First-principles data

Task: estimate the r²SCAN + SOC result for n-type carriers in monoclinic InTeS [P2_1/c] (remark: The undoped crystal's own electrons and holes change the coefficient by 10 μV/K or more up to 10¹⁹ per cm³ at 300 K, up to 10²⁰ at 600 K and up to 10²⁰ at 900 K, and the second set's often at heavier doping and lower temperature too. Those values, of which some even have their sign reversed, hang on the gap, and on giving electrons and holes the same relaxation time. r2SCAN usually makes a gap too narrow. HSE06 gives these bands a gap of 0.46 eV).
Answer: Seebeck coefficient S at T = 600 K and doping concentration 1e+18 cm⁻³ 24 uV/K and Seebeck coefficient S at T = 600 K and doping concentration 1e+19 cm⁻³ -22 uV/K

Task: estimate the DD-RSH-CAM result for V_N in antiperovskite Mg3BiN (remark: further charges may be stable).
Answer: double donor level (+2/+1) above Ev 0.04 eV, double donor level (+2/+1) below Ec 1.08 eV, donor level (+1/0) above Ev 1.12 eV and donor ionization energy (+1/0) 0.00 eV

Task: estimate the r²SCAN with HSE06 band edges result for B_i in triclinic Cd2B2O5 [P-1] (remark: further charges may be stable).
Answer: transition level (+3/+1) above Ev 3.13 eV and transition level (+3/+1) below Ec 1.23 eV

Task: estimate the r²SCAN+rVV10 result for orthorhombic Sr4P [Fdd2].
Answer: EFG tensor eigenvalue Vzz for P -0.90 ×10²¹ V/m² and EFG asymmetry parameter η at the P site 0.45

Task: estimate the r²SCAN+rVV10 result for monoclinic AgAuSe4 [P2_1/m].
Answer: EFG tensor eigenvalue Vzz for Au 22.1 ×10²¹ V/m², EFG asymmetry parameter η at the Au site 0.10, size of the Au NMR quadrupolar coupling CQ 293 MHz and highest zero-field quadrupole resonance frequency of the Au nuclei 147 MHz

Task: estimate the DFT-r2SCAN result for cubic Ag3VTe4 [P-43m].
Answer: powder SHG coefficient 1.24 pm/V and max. d_SHG (all polarizations parallel) 1.70 pm/V

Q: What does r²SCAN + SOC give for tetragonal CrMoO4F [P4/nmm]?
A: The local orbital moment on Cr for spin quantisation along the c axis is -0.028 μB.

Q: What does DFT-r2SCAN give for hexagonal Ca2LaAu6 [P6/mmm]?
A: The EFG tensor eigenvalue Vzz for Au is 28.6 ×10²¹ V/m², the EFG asymmetry parameter η at the Au site is 0.03, the size of the Au NMR quadrupolar coupling CQ is 378 MHz and the highest zero-field quadrupole resonance frequency of the Au nuclei is 189 MHz.